DFT results

compound & case & method & shortest tungsten-ruthenium distance [angstrom] & shortest tungsten-aluminum distance [angstrom] & tungsten solute charge by Bader partitioning [e] & solute-induced expansion normal to the boundary (relative to the clean boundary) [angstrom] \\
\hline
W-decorated Σ9 [1-10] (221) symmetrical tilt GB in CsCl-type RuAl (W on Ru sites) & 3.75 solute atoms per nm² & DFT (r2SCAN) & 2.56 & 2.61 & -0.32 & 0.09 \\